Compound, Space group, Method, Calculated monolayer band gap [eV]
orthorhombic MoWS₄, "Cmm2, orthorhombic", HSE06, 2.21